First-principles data

* FrAgO2 (Cmcm): r2SCAN density 5.923 g/cm3, avg. NN distance r$_{NN}$ 2.255 Å, lattice parameter along the a axis 5.331 Å, unit-cell parameter b 12.78 Å, c 5.973 Å, mean separation ⟨d⟩ between silver and its 4 closest neighbors 2.003 Å
* ordered In$_{0.2}$Al$_{0.8}$As$_{0.2}$Sb$_{0.8}$ (R3m, no. 160): r2SCAN density 4.466 g/cm3, avg. NN distance r$_{NN}$ 2.629 Å, lattice parameter along the a axis 4.350 Å, c 53.41 Å, average of the 4 shortest interatomic distances from the Al site 2.644 Å
* ordered CdS$_{0.25}$Se$_{0.5}$Te$_{0.25}$ (C2/m, no. 12): r2SCAN density 6.730 g/cm3, avg. NN distance r$_{NN}$ 2.781 Å, lattice parameter along the a axis 13.46 Å, unit-cell parameter b 4.041 Å, c 7.077 Å, β angle of the conventional unit cell 100.3 degrees
* Fe$_{4}$CoNiB$_{4}$ (C2/m, no. 12): r2SCAN density 7.201 g/cm3, avg. NN distance r$_{NN}$ 1.984 Å, lattice parameter along the a axis 5.799 Å, unit-cell parameter b 5.823 Å, c 5.443 Å, β angle of the conventional unit cell 105.4 degrees
* SrAu$_{2}$Al$_{3}$ (P6/mmm, no. 191): r2SCAN density 7.802 g/cm3, avg. NN distance r$_{NN}$ 2.794 Å, lattice parameter along the a axis 5.684 Å, c 4.278 Å, average of the 6 shortest interatomic distances from the Au site 2.696 Å
* ordered Hf$_{0.75}$Ti$_{0.25}$Se$_{2}$ (C2/m, no. 12): r2SCAN density 6.883 g/cm3, avg. NN distance r$_{NN}$ 2.584 Å, lattice parameter along the a axis 11.90 Å, unit-cell parameter b 7.518 Å, c 6.555 Å, β angle of the conventional unit cell 90.23 degrees
* alpha-Sn (Fd$\bar{3}$m, no. 227), (110) biaxial strain, ε = +1%: r2SCAN density 5.493 g/cm3, avg. NN distance r$_{NN}$ 2.851 Å, d$_{min}$(Sn–first shell) 2.851 Å, maximum first-shell bond length around tin 2.862 Å, strain along the (110) plane normal -0.605 % [observed: unstrained Sn (grey, diamond, Fd-3m): density 5.75 g/cm³ (298 K)]
* BaGaBi (P3m1, no. 156): r2SCAN density 6.766 g/cm3, avg. NN distance r$_{NN}$ 3.053 Å, lattice parameter along the a axis 4.697 Å, c 5.345 Å, average of the 3 shortest interatomic distances from the Bi site 2.929 Å
* ordered Al$_{0.5}$In$_{0.5}$Sc (Pmmm, no. 47): r2SCAN density 4.631 g/cm3, avg. NN distance r$_{NN}$ 3.043 Å, lattice parameter along the a axis 3.147 Å, unit-cell parameter b 4.214 Å, c 6.266 Å, average of the 12 shortest interatomic distances from the Al site 3.069 Å
* ZrTiAu (I4mm, no. 107): r2SCAN density 9.779 g/cm3, avg. NN distance r$_{NN}$ 2.830 Å, lattice parameter along the a axis 3.167 Å, c 11.38 Å, average of the 13 shortest interatomic distances from the Au site 3.043 Å
* ordered AlP$_{0.8}$As$_{0.2}$ (Imm2, no. 44): r2SCAN density 2.639 g/cm3, avg. NN distance r$_{NN}$ 2.379 Å, lattice parameter along the a axis 3.903 Å, unit-cell parameter b 19.51 Å, c 5.514 Å, average of the 4 shortest interatomic distances from the Al site 2.389 Å
* TiMo$_{3}$ (P4/mmm, no. 123): r2SCAN density 8.960 g/cm3, avg. NN distance r$_{NN}$ 2.724 Å, lattice parameter along the a axis 4.446 Å, c 3.148 Å, minimum distance from Mo to any other atom 2.724 Å